- monoclinic hafnium dioxide in P2<sub>1</sub>/c, H<sub>i</sub>–N<sub>i</sub>, charge +1, spin 1/2, about C1 symmetry, nucleus: Hf with 7 O at 2.07 to 2.29 Å and 1 N at 2.69 Å, 2.69 Å from the atom with the most spin: PBEsol on HSE06 geometries (remark: this charge is never the stable one; the isotropic part lacks core polarization) ¹⁷⁷Hf Fermi contact hyperfine interaction -5.11 MHz, axial hyperfine constant b of hafnium-177 with A∥ = a + 2b 0.31 MHz
- HfZrO4 in Pc, Al on Zr's site, polar orthorhombic phase, Hf and Zr in alternate (001) planes, charge 0, spin 1/2, about C1 symmetry, nucleus: Hf with 7 O at 2.01 to 2.35 Å, 2.35 Å from the atom with the most spin: DD-PBE0 on HSE06 geometries (remark: a lower, rearranged state exists; the isotropic part lacks core polarization) ¹⁷⁷Hf Fermi contact hyperfine interaction -9.30 MHz, axial hyperfine constant b of hafnium-177 with A∥ = a + 2b -0.13 MHz